Computed values

B20-type manganese monogermanide, (111) in-plane biaxial strain of +1% | SevenNet-0 (machine-learned potential) | energy relative to the unstrained structure 1.431 meV/atom | mean in-plane stress σ∥ (positive = tensile) 1.648 GPa
rhombohedral Ge2S3H2 [No. 148], (0001) in-plane biaxial strain of -1.5% | SevenNet-l3i5+D3(BJ) (machine-learned potential) (remark: doubtful: it relaxed to a cell whose proportions differ from the given one's by over 8%) | energy relative to the unstrained structure 0.661 meV/atom | mean in-plane stress σ∥ (positive = tensile) -0.377 GPa
Cd2Zn4S2TeSe3 [Cm], +2% uniaxial strain along [001], other dimensions held | PET-OMAD-S+D3(BJ) (machine-learned potential) | energy relative to the unstrained structure 2.818 meV/atom | uniaxial stress (tension positive) 1.925 GPa
triclinic C8H12N4 [No. 2], uniaxial strain ∥ [001]: -1.2% | rVV10 | energy relative to the unstrained structure 0.032 meV/atom | uniaxial stress (tension positive) -0.102 GPa
delta-Al3Ni2, +1.5% [1-100]/[11-20] shear strain | MACE-MPA-0 (machine-learned potential) | energy relative to the unstrained structure 0.782 meV/atom | shear stress component 1.206 GPa
tetragonal Sc4RuCo [No. 123], (001) in-plane biaxial strain of +1.5% | SevenNet-0 (machine-learned potential) | energy relative to the unstrained structure 2.995 meV/atom | mean in-plane stress σ∥ (positive = tensile) 1.637 GPa
vacancy-ordered double perovskite Rb2PtCl6 [Fm-3m], -0.5% biaxial strain in the (001) plane | PBEsol | energy relative to the unstrained structure 0.099 meV/atom | mean in-plane stress σ∥ (positive = tensile) -0.119 GPa
monoclinic Ag2ZnSnS3Te [No. 8], +1.5% [100]/[010] shear strain | PBEsol | energy relative to the unstrained structure 0.145 meV/atom | shear stress component 0.130 GPa
CH7N7O4 [Pc], +1.5% biaxial strain in the (001) plane | r²SCAN+D3(BJ) | energy relative to the unstrained structure 0.274 meV/atom | mean in-plane stress σ∥ (positive = tensile) 0.311 GPa
CsRb2Ag3As2 [R-3m], -4.5% biaxial strain in the (0001) plane, other dimensions held | PET-MAD-S 1.6 (machine-learned potential) | energy relative to the unstrained structure 22.46 meV/atom | mean in-plane stress σ∥ (positive = tensile) -2.941 GPa
orthorhombic V3GeN [No. 63], under biaxial strain of +3.6% in the (001) plane, other dimensions fixed | CHGNet 0.3.0 (machine-learned potential) | energy relative to the unstrained structure 27.35 meV/atom | mean in-plane stress σ∥ (positive = tensile) 9.587 GPa
MgCu2WN4 [I-42m], +1.5% uniaxial strain along [100] | PET-MAD-S 1.6 (machine-learned potential) | energy relative to the unstrained structure 0.887 meV/atom | uniaxial stress (tension positive) 1.527 GPa
O3-NaCoO2 [R-3m], -0.5% uniaxial strain along [1-100] | WC | energy relative to the unstrained structure 0.197 meV/atom | uniaxial stress (tension positive) -1.360 GPa
B1 gallium(III) nitride, (110) in-plane biaxial strain of +0.75% | PBEsol | energy relative to the unstrained structure 1.747 meV/atom | mean in-plane stress σ∥ (positive = tensile) 3.925 GPa
monoclinic Pd8AuGe2 [No. 12], (001) in-plane biaxial strain of +3% | MACE-MPA-0 (machine-learned potential) | energy relative to the unstrained structure 13.36 meV/atom | mean in-plane stress σ∥ (positive = tensile) 4.330 GPa
chalcopyrite copper aluminum sulfide, +2.25% [100]/[001] shear strain | PET-MAD-S 1.6+D3(BJ) (machine-learned potential) | energy relative to the unstrained structure 1.165 meV/atom | shear stress component 0.987 GPa
rhombohedral LiF2H [No. 166], (11-20) in-plane biaxial strain of +3% | rSCAN | energy relative to the unstrained structure 6.499 meV/atom | mean in-plane stress σ∥ (positive = tensile) 4.740 GPa
monoclinic BaSeP2O8 [No. 12], under biaxial strain of -4.5% in the (001) plane, other dimensions fixed | PBEsol | energy relative to the unstrained structure 34.66 meV/atom | mean in-plane stress σ∥ (positive = tensile) -9.468 GPa
Pb4Ga4GeS12 [P-421c], +2.4% biaxial strain in the (001) plane | r²SCAN+rVV10 | energy relative to the unstrained structure 6.063 meV/atom | mean in-plane stress σ∥ (positive = tensile) 1.622 GPa
TiFe2Al [P4/mmm], -0.75% biaxial strain in the (100) plane | EAM (force field) | energy relative to the unstrained structure 0.440 meV/atom | mean in-plane stress σ∥ (positive = tensile) -0.621 GPa
Cu2HgSnTe4 [I-42m], +2.4% uniaxial strain along [001], other dimensions held | r²SCAN | energy relative to the unstrained structure 3.254 meV/atom | uniaxial stress (tension positive) 1.511 GPa
InGaAl3Sb5 [R3m], -3% biaxial strain in the (0001) plane | PBEsol | energy relative to the unstrained structure 19.10 meV/atom | mean in-plane stress σ∥ (positive = tensile) -3.537 GPa
tetragonal Nb5Se4 [No. 87], (110) in-plane biaxial strain of +1% | MACE-MPA-0 (machine-learned potential) | energy relative to the unstrained structure 2.296 meV/atom | mean in-plane stress σ∥ (positive = tensile) 1.903 GPa
tetragonal ordered Si0.5Sn0.5 [No. 82], under biaxial strain of +1.6% in the (001) plane, other dimensions fixed | GFN1-xTB (tight binding) | energy relative to the unstrained structure 5.720 meV/atom | mean in-plane stress σ∥ (positive = tensile) 2.100 GPa
monoclinic YMn3Ga9 [No. 12], uniaxial strain ∥ [001]: -1.5% | PET-OMat-S (machine-learned potential) | energy relative to the unstrained structure 1.291 meV/atom | uniaxial stress (tension positive) -1.675 GPa
wurtzite cadmium sulphide [No. 186], (10-10) in-plane biaxial strain of -2% | MACE-MPA-0 (machine-learned potential) | energy relative to the unstrained structure 4.362 meV/atom | mean in-plane stress σ∥ (positive = tensile) -1.289 GPa
InBiSe2 [R3m], +1.5% uniaxial strain along [1-100] | rVV10 | energy relative to the unstrained structure 0.826 meV/atom | uniaxial stress (tension positive) 0.578 GPa
SrPb4Se4S [Immm], -3% biaxial strain in the (100) plane, other dimensions held | r²SCAN | energy relative to the unstrained structure 22.06 meV/atom | mean in-plane stress σ∥ (positive = tensile) -4.259 GPa
tetragonal RbCl2 [No. 139], (110) in-plane biaxial strain of +3% | r²SCAN | energy relative to the unstrained structure 4.402 meV/atom | mean in-plane stress σ∥ (positive = tensile) 0.608 GPa
delta′-niobium mononitride, uniaxial strain ∥ [11-20]: +3% | PET-OMat-S (machine-learned potential) | energy relative to the unstrained structure 12.28 meV/atom | uniaxial stress (tension positive) 11.75 GPa
triclinic Ag4Tl4S6TeSe [No. 1], +3.6% strain along [001], no Poisson relaxation | r²SCAN | energy relative to the unstrained structure 7.475 meV/atom | uniaxial stress (tension positive) 2.461 GPa
tetragonal Sc2ZnSb4 [No. 115], under biaxial strain of +1.6% in the (001) plane, other dimensions fixed | r²SCAN (remark: doubtful) | energy relative to the unstrained structure 6.773 meV/atom